Calculated properties

- gaseous CHF2O⁺, singlet, rearranged, cation of: difluoromethoxy radical: ωB97X-D3(BJ) ZPE 0.735 eV, lowest harmonic vibrational frequency 562 cm-1, ω<sub>max</sub> (harmonic) 3628 cm-1